Simulation summary

When BaCu (No. 63) is calculated with r²SCAN+SOC (remark: doubtful: it relaxed to a cell whose proportions differ from the given one's by over 8%), the density of states within about 0.2 eV of the Fermi energy is 0.694 states/eV per atom and the mean Fermi speed is 3.672 10⁵ m/s.

We ran DFT-HSE06 on InGa2AlSb4 (No. 111) (-1% biaxial strain in the (001) plane) (remark: without LO-TO splitting) and found that its ω_max(Γ) is 319 cm⁻¹.

We ran DFT-r2SCAN on Sr2LuSbO6 (No. 12) and found that its volume is 13.8 Å^3/atom.

We ran MACE-MPA-0+D3(BJ) (machine-learned potential) on In2Ga3P3As2 (No. 160) and found that its volume is 23.5 Å^3/atom.

We ran DFT-r2SCAN on LiYSTe (No. 156) (remark: without LO-TO splitting) and found that its ω_max(Γ) is 377 cm⁻¹.

When Ba3Sr3Se2Te4 (No. 5) is calculated with r²SCAN+D3(BJ), the orientationally averaged effective hole mass (harmonic average) is 0.441 m_e.

We ran Stillinger-Weber (force field) on CdHg3S3Te (No. 31) (remark: without LO-TO splitting) and found that its ω_max(Γ) is 353 cm⁻¹.

When TiHfZn4 (No. 216) is calculated with DFT-r2SCAN, the density is 8.732 g/cm³, the mean distance to the closest neighbouring atom is 2.685 Å, the unit cell dimension a is 7.186 Å and the average of the 16 shortest interatomic distances from the Hf site is 3.013 Å.

We ran SCAN on Ba2LuPO6 (No. 225) (remark: doubtful) and found that its orientationally averaged effective hole mass (harmonic average) is 1.850 m_e.

When TiSn3S3Se5 (P3m1) is calculated with optB88-vdW, the ΔE_f is -0.58 eV/atom.

When Au2CdHfSe2Te2 (No. 42) (on the lattice of Ag2CdHfSe2Te2) is calculated with DFT-r2SCAN (remark: without LO-TO splitting), the ω_max(Γ) is 216 cm⁻¹.

When AgCaCoH6 (F-43m) is calculated with DFT-PBEsol, the incompressibility is 70 GPa.

We ran DFT-PBEsol on Lu2ScF9 (No. 148) and found that its longitudinal wave velocity of the polycrystalline aggregate is 5.097 km s⁻¹, its transverse elastic wave velocity in the polycrystal is 2.736 km s⁻¹ and its Debye temperature from elastic constants is 385.6 K.

We ran DFT-HSE06 on CoCu4 (No. 12) and found that its theoretical energy gap is 0.00 eV.

We ran PET-MAD-S 1.6 (machine-learned potential) on In6PAs5 (P-4m2) (remark: without LO-TO splitting) and found that its ω_max(Γ) is 302 cm⁻¹.

We ran DFT-r2SCAN on Zn2GeSiN4 (No. 121) and found that its orientationally averaged effective hole mass (harmonic average) is 1.252 m_e.

We ran MACE-MPA-0+D3(BJ) (machine-learned potential) on AcScTeO6 (No. 149) (-1% uniaxial strain along [0001]) (remark: without LO-TO splitting) and found that its ω_max(Γ) is 683 cm⁻¹.

We ran DFT-HSE06 on CdHgC4N4Se3S (No. 1) and found that its theoretical E_g^dir is 3.519 eV.

We ran SevenNet-l3i5 (machine-learned potential) on MgNbCu4 (F-43m) and found that its longitudinal wave velocity of the polycrystalline aggregate is 5.119 km s⁻¹, its transverse elastic wave velocity in the polycrystal is 2.588 km s⁻¹ and its Debye temperature from elastic constants is 358.8 K.

When KY2F7 (No. 65) is calculated with DFT-r2SCAN, the density is 3.431 g/cm³, the mean distance to the closest neighbouring atom is 2.288 Å, the unit cell dimension a is 7.002 Å, the lattice constant b is 11.18 Å, the cell parameter along the c axis is 4.328 Å and the average of the 7 shortest interatomic distances from the Y site is 2.219 Å.

When hexagonal InGaO3 (P63/mmc) is calculated with PET-OMat-S (machine-learned potential), the average κ_L at 300 K is 16.36 W/(m·K), the phonon thermal conductivity κ_ph in the plane normal to c at 300 K is 17.57 W/(m·K), the κ_ph ∥ c at 300 K is 13.96 W/(m·K) and the average lattice thermal conductivity of the isotopically pure crystal at 300 K is 16.43 W/(m·K).

We ran RPA@r²SCAN on In2GaN3 (P3m1) and found that its ΔE_f is -0.16 eV/atom.

When Ta2VC (No. 194) (on the lattice of Ta2AlC) is calculated with SevenNet-0 (machine-learned potential), the lowest optical phonon frequency at Γ (imaginary shown as negative) is 26.91 cm⁻¹.

When In3Ga2Bi5 (No. 160) is calculated with r²SCAN+SOC (remark: doubtful: it includes the strain energy of another functional's geometry), the ΔE_f is -0.03 eV/atom.

When V3ReW2P6 (No. 162) is calculated with DFT-PBEsol, the theoretical energy gap is 0.00 eV.

When TiHf2V (No. 216) is calculated with MACE-MPA-0 (machine-learned potential), the lowest optical phonon frequency at Γ (imaginary shown as negative) is -69.98 cm⁻¹.

We ran DFT-r2SCAN on La2Sc2AlN5 (No. 160) and found that its volume is 13.4 Å^3/atom.

We ran rVV10 on W7Ge (No. 200) and found that its ΔE_f is 0.19 eV/atom.

When Ca2PdRh (No. 225) is calculated with DFT-PBEsol, the density of states within about 0.2 eV of the Fermi energy is 0.367 states/eV per atom, the Voigt–Reuss–Hill shear modulus is 22.78 GPa, the E_Hill is 61.82 GPa, the stiffness matrix element C11 is 87.56 GPa, the stiffness matrix element C12 is 63.97 GPa and the stiffness matrix element C44 is 35.34 GPa.

We ran AM05+SOC on SrMgSi3 (I-4m2) (on the lattice of SrMgAl3) and found that its density of states within about 0.2 eV of the Fermi energy is 0.312 states/eV per atom.

We ran DFT-HSE06 on Hg6SeSTe4 (No. 5) and found that its theoretical energy gap is 1.52 eV.

When BeIn2SiN4 (I-42m) is calculated with DFT-r2SCAN, the lowest optical phonon frequency at Γ (imaginary shown as negative) is 157.5 cm⁻¹, the average κ_L at 300 K is 24.27 W/(m·K), the phonon thermal conductivity κ_ph in the plane normal to c at 300 K is 21.61 W/(m·K), the κ_ph ∥ c at 300 K is 29.59 W/(m·K) and the average lattice thermal conductivity of the isotopically pure crystal at 300 K is 24.34 W/(m·K).